First-principles data

Crystal  Space group  Case  Functional  Cleavage energy [J/m²]
rhombohedral silicon monophosphide (SiP)  R-3m  sheet, 1 layer  DFT-LDA  0.2